Computed values

* Ba3BiAsS8 [P3m1]: HSE06 (remark: doubtful: the cell and its end members may not have kept one structure) energy of mixing from Ba3As2S8 and Ba3Bi2S8 in the P-3m1 structure 9.702 meV/atom